Computed values

| Crystal | Space group | Case | Functional | Result |
|---|---|---|---|---|
| Ni$_3$Sn$_2$(10$\bar{1}$1) slab | R$\bar{3}$m | 17.6 Å film | DFT-r2SCAN | mean distance to the nearest neighbour 2.516 Å; distance between the film's outermost nuclei 16.66 Å; shortest distance between two atoms 2.371 Å |
| CaLaZn(110) slab | I4mm | 7.6 Å film | DFT-r2SCAN | mean distance to the nearest neighbour 3.085 Å; distance between the film's outermost nuclei 5.244 Å; shortest distance between two atoms 3.040 Å |
| Ag$_2$In$_2$GeO$_6$(010) slab | C2/m | 9.5 Å film | DFT-HSE06 | mean distance to the nearest neighbour 2.001 Å; distance between the film's outermost nuclei 7.685 Å; shortest distance between two atoms 1.870 Å |
| IrNi$_4$ | - | thin (100)-oriented layer, about 8 Å thick ({310} on the underlying cubic axes), with Cu for the outermost Ni | DFT-PBEsol | mean distance to the nearest neighbour 2.446 Å; height between the outermost atoms 7.670 Å; distance from a replaced site to the nearest atom of the rest of the film 2.427 Å |
| MgYNi$_2$Si$_2$(10$\bar{1}$0) slab | P$\bar{3}$m1 | 7.0 Å film | DFT-r2SCAN | mean distance to the nearest neighbour 2.417 Å; distance between the film's outermost nuclei 5.660 Å; shortest distance between two atoms 2.198 Å |
| Pd$_2$ZnIn$_2$ | - | thin (100)-oriented layer, about 10 Å thick (on the ordered crystal's own axes), with Tl for the outermost In | DFT-PBEsol | mean distance to the nearest neighbour 2.639 Å; height between the outermost atoms 9.700 Å; distance from a replaced site to the nearest atom of the rest of the film 3.017 Å |
| Sc$_6$Ag$_5$Sn(001) slab | Immm | 21.7 Å film | DFT-r2SCAN | mean distance to the nearest neighbour 2.914 Å; distance between the film's outermost nuclei 19.55 Å; shortest distance between two atoms 2.817 Å |
| Fe$_6$PtPdNi$_2$(110) slab | P4mm | 7.5 Å film | DFT-r2SCAN | mean distance to the nearest neighbour 2.456 Å; distance between the film's outermost nuclei 6.047 Å; shortest distance between two atoms 2.339 Å |